Computed values

Compound, System, Method, Remark, Sublimation enthalpy at 298 K [kJ/mol]
the sublimation Ga2(C7H10F6NO2)2(Me)4(s) → Ga2(C7H10F6NO2)2(Me)4(g) (C7H10F6NO2 has SMILES COCCNCC([O-])(C(F)(F)F)C(F)(F)F), "molecular crystal, space group P21/c, 2 formula units per primitive cell, hypothetical packing copied from the In analogue", rev-vdW-DF2, "this method missed its lab check on differences between like compounds; the molecule's bonds changed as the crystal relaxed, so its structure may be wrong; the molecule's bonding changes as it leaves the crystal; this functional's sublimation energies depend on the pseudopotentials", 166.2